Compound; Symmetry; System; Functional; Mean nearest-neighbour (NN) distance of lutetium for a coordination number of 8 [Å]; Mean nearest-neighbour (NN) distance of lanthanum for a coordination number of 8 [Å]
LaLuTa2O8; C2, monoclinic; m/n superlattice, m = 1, n = 1; DFT (PBE); 2.367; 2.480